Simulation summary

| compound | symmetry | method | result |
|---|---|---|---|
| Hf3PdPt2ZnIn2 | Amm2 | DFT-r2SCAN | mean net atomic charge of Hf from Bader analysis 1.75 e; mean net atomic charge of Pd from Bader analysis -1.22 e; mean net atomic charge of Pt from Bader analysis -2.02 e; mean net atomic charge of Zn from Bader analysis -0.05 e; mean net atomic charge of In from Bader analysis 0.04 e |
| rhombohedral K2PmInCl6 | R3 | r²SCAN+rVV10 | electron density-of-states effective mass 7.4 mₑ; conduction-band effective DOS at 300 K 5.1e+20 cm^-3; energy separation between the two lowest conduction bands 0.08 eV; mh 2.0 mₑ; hole DOS effective mass 2.2 mₑ; effective DOS Nv (T = 300 K) 8.2e+19 cm^-3 |
| hexagonal Sc4SiN2S | P-6m2 | DFT-r2SCAN | number of 3p electrons per sulfur atom in filled states 4.8; occupied S 3p band centre relative to EF -4.85 eV |
| CuNb2S4 | P3m1 | r²SCAN+rVV10 | interband contribution to ε2 at 0.5 eV 1.2; interband contribution to ε2 at 0.75 eV 2.3; interband contribution to ε2 at 1 eV 6.1; interband contribution to ε2 at 1.25 eV 1.7; interband contribution to ε2 at 1.5 eV 0.72; interband contribution to ε2 at 2 eV 7.2 |
| tetragonal Tl2PbNpF8 | I-4m2 | r²SCAN shifted to the HSE06 gap | long-wavelength index of refraction 1.73; optical permittivity ε_opt 3.00; n(589 nm) 1.76; optical birefringence (λ → ∞) 0.000; birefringence at 589 nm 0.000; Abbe number 39 |
| C4H6HgN8S2 | P21/c | r²SCAN+rVV10 | c-axis hole mass mh,c 0.88 mₑ; hole effective mass along b 8.2 mₑ |
| cubic BaSrHfZrO6 | F-43m | r²SCAN shifted to the HSE06 gap | direct optical absorption onset E_onset at 10 μm⁻¹ 5.84 eV; optical absorption coefficient for vertical transitions at a wavelength of 589 nm 0.00 per μm; ideal solar cell efficiency for a 0.5 μm thick absorber with direct absorption only 0.0 % |
| tetragonal Cr2Ni9Sn | P4/mmm | DFT-r2SCAN | shear modulus 86.1 GPa; Young's modulus of elasticity 225 GPa; Poisson ratio 0.30; theoretical density 9.03 g/cc; hydrostatic bulk modulus 191 GPa; universal anisotropy factor AU 1.3 |
| rhombohedral CdPdF6 | R-3 | r²SCAN+SOC | r²SCAN bandgap including SOC 2.36 eV |
| NiPd3Ge2 | Ibam | DFT-r2SCAN | number of 3d electrons per nickel atom in filled states 8.9; occupied Ni 3d band centre relative to EF -2.29 eV; number of 4d electrons per palladium atom in filled states 9.3; occupied Pd 4d band centre relative to EF -3.71 eV; number of 4s electrons per germanium atom in filled states 1.5; occupied Ge 4s band centre relative to EF -9.71 eV |
| K3LiV2Cl9 | C2/m | DFT-HSE06 | theoretical band gap 0.50 eV |
| cubic La4Pd12Au | Im-3m | DFT-r2SCAN | electric field gradient (EFG) Vzz at lanthanum nuclei -0.95 ×10²¹ V/m²; EFG asymmetry parameter η at the La site 0.00; La quadrupolar coupling constant CQ (absolute value) 4.73 MHz; maximum lanthanum nuclear quadrupole resonance (NQR) frequency 1.01 MHz; electric field gradient (EFG) Vzz at gold nuclei 0.00 ×10²¹ V/m² |